When TiB (No. 141) is calculated with r2SCAN, the C33 is 450.6 GPa, the C44 is 198.4 GPa, the Poisson's ratio (Hill) is 0.144, the isotropic aggregate V_P is 10.26 km s⁻¹, the S-wave velocity of the polycrystalline material is 6.617 km s⁻¹ and the Debye temperature derived from elastic moduli is 985.8 K. In experiments on TiB (Pnma), the Debye temperature is 662 K (calorimetric, traces of TiB2, low-temperature specific heat).
When Au6Si (P4/mmm) is calculated with r2SCAN, the calculated bandgap is 0.0 eV.